Simulation summary

1. VRbBr₃ [P6₃/mmc]: r2SCAN+U calculated least direct gap 3.17 eV
2. LaK₆Sb₃ [C2/m]: DFT-HSE06 calculated least direct gap 1.74 eV
3. Mn₃SbO₆ [P1]: r2SCAN+U calculated least direct gap 1.09 eV
4. Pb₂Tl₃Na₃F₁₀ [C2/m]: DFT-HSE06 calculated least direct gap 3.86 eV
5. CsInTe2 [I4/mcm]: DFT-HSE06 calculated least direct gap 2.43 eV
6. ordered PdI₀.₅Br₀.₅Cl [Pc]: r2SCAN+rVV10 calculated least direct gap 0.68 eV
7. TlLiO [Pmmn]: r2SCAN+rVV10 calculated least direct gap 1.14 eV
8. AlB₂O₄F [Cm]: DFT-HSE06 calculated least direct gap 7.37 eV
9. YLuNCl₃ [P2₁/m]: DFT-HSE06 calculated least direct gap 4.13 eV, density 4.80 g/cm³
10. Cs3LaF6 [P21/c]: DFT-r2SCAN calculated least direct gap 6.74 eV
11. ThBi₃O₄F₅ [P4]: DFT-HSE06 calculated least direct gap 4.73 eV, calculated band gap with spin-orbit coupling 3.66 eV
12. InSbTe₃ [R3m]: HSE06+D3 calculated least direct gap 0.72 eV, density 6.88 g/cm³, energy above competing phases 2 meV/atom